BeLi2Br4 [I-42m] / DFT-PBEsol / electron effective mass 0.37 m_e
In₅As₂PSO₂ [Pmm2] / N12 / formation energy -0.46 eV/atom
ordered BeS₀.₂Te₀.₈ [R3m], biaxial ε∥ = -1%, (101̄0) plane / DFT-PBEsol (remark: without LO-TO splitting) / highest zone-center phonon 604 cm-1
TiV₂TaC₄ [R3m] / BLYP / theoretical band gap 0.00 eV
SnMo₃S₅Te₃ [P3m1] / HSE06+D3(BJ) / volume 20.3 Å³/atom
SrW₂O₆ [C2/m] / DFT-r2SCAN / theoretical band gap 1.65 eV
Sc₂NbGaC [P4/mmm] / PET-OMat-S (machine-learned potential) / elastic constant C44 66.77 GPa / Poisson's ratio (Hill average) 0.230 / longitudinal speed of sound in a polycrystal 6.615 km/s / transverse speed of sound in a polycrystal 3.916 km/s / elastic Debye temperature 501.1 K
HfVPt₂ [Imma] / WC / volume 16.2 Å³/atom
Mo₃S₃Se₂Te [Cm], biaxial ε∥ = +0.75%, (001) plane / r²SCAN+D3(BJ) / energy relative to the unstrained cell 1.622 meV/atom / mean in-plane stress, positive in tension 1.704 GPa
ordered In₀.₇₅Ga₀.₂₅Sb [Pm] / rSCAN (remark: doubtful: it includes the strain energy of another functional's geometry) / formation energy -0.21 eV/atom
YPd2As2 [P-3m1] / optB88-vdW / volume 20.2 Å³/atom
CsRbLi₂Hg₂Te₄ [Cmm2] / DFT-PBEsol / theoretical band gap 1.51 eV
Ge₈SiC [Imm2], biaxial ε∥ = -1.2%, (001) plane / DFT-PBEsol / density of states within about 0.2 eV of the Fermi level 0.104 states/eV per atom / energy relative to the unstrained cell 2.749 meV/atom / mean in-plane stress, positive in tension -1.852 GPa
YZn₂Al₃ [P6/mmm] / DFT-PBEsol / resistivity times mean free path, ρλ (along c) 10.27 10⁻¹⁶ Ω m²
NaLi₂TaO₄ [C2/m] / DFT-PBEsol (remark: doubtful: two programs disagree under PBEsol) / static dielectric constant 32.6
Cd₂Si₂P₃As [C2] / r²SCAN+D3(BJ)-ATM / theoretical band gap 1.53 eV